Simulation summary

initially bare amorphous HfO2, then modified (added HCl: 5.0 per nm²), recoil ejection of HfCl3 from the surface, kick along the outward normal to the group HfCl3 as a whole with ligands that it shared with its neighbours, which has 3 Hf-O and 2 Cl-Hf bonds to the surface and whose Hf lies 2.27 Å below the highest atom, 1.19 nm² cell at 0 K | r2SCAN molecular dynamics (remark: not checked against measurements; a learned potential made the glass) | estimated residual outward kinetic energy of HfCl3(OH) after escape, for a recoil energy of 12.27 eV: 1.92 eV | estimated residual outward kinetic energy of HfCl3(OH) after escape, for a recoil energy of 18.49 eV: 6.97 eV